{"compound": "Mg4Au2Sn", "space_group": "R-3m", "method": "r²SCAN", "5d-projected local density of states at the Fermi level per eV per gold atom": 0.039, "5s-projected local density of states at the Fermi level per eV per tin atom": 0.062, "5p-projected local density of states at the Fermi level per eV per tin atom": 0.48}
{"compound": "CaAu2Zn5", "space_group": "Immm", "method": "r²SCAN", "3d-projected local density of states at the Fermi level per eV per calcium atom": 0.49, "5d-projected local density of states at the Fermi level per eV per gold atom": 0.055, "3d-projected local density of states at the Fermi level per eV per zinc atom": 0.006}
{"compound": "BaZn11", "space_group": "I41/amd, #141", "method": "r²SCAN", "5d-projected local density of states at the Fermi level per eV per barium atom": 0.49, "3d-projected local density of states at the Fermi level per eV per zinc atom": 0.004}
{"compound": "Mg6Cu16Si7-type Nb6Ni16Ge7", "method": "r²SCAN", "4d-projected local density of states at the Fermi level per eV per niobium atom": 1.01, "3d-projected local density of states at the Fermi level per eV per nickel atom": 0.64, "4s-projected local density of states at the Fermi level per eV per germanium atom": 0.019, "4p-projected local density of states at the Fermi level per eV per germanium atom": 0.18}